{"compound": "MeSO3H adsorbed on Co(0001), with a full layer of H in fcc hollows", "system": "coverage 1.19 per nm², intact", "method": "r2SCAN+rVV10", "shortest nonbonded distance from adsorbate H to surface Co [Å]": 2.68}
{"compound": "HF on bare CoSi2(111) terminated by a Si-Co-Si trilayer", "system": "associative (non-dissociative) adsorption at 0.91 nm⁻²", "method": "r2SCAN+rVV10", "shortest nonbonded distance from adsorbate H to surface Co [Å]": 2.56, "largest change in F-H bond length on adsorption [Å]": 0.015}